crystal	system	theory	remark	ΔE_ads before reaction (negative if bound) [eV]	ΔE from the separated reactants to the product [eV]
(110) surface of germanium with one H atop every top-layer Ge atom	etch step Cl2(g) → Cl (on a further Ge) + Cl (on the site's own Ge and its neighbour Ge), with the surface's Ge-Ge and Ge-Ge parted (the first reaction of Cl2 near the Ge-Ge back bond of (*Ge)(*GeH)2GeCl), cell area 1.36 nm²	r²SCAN+rVV10	not checked against measurements	-0.28	-0.76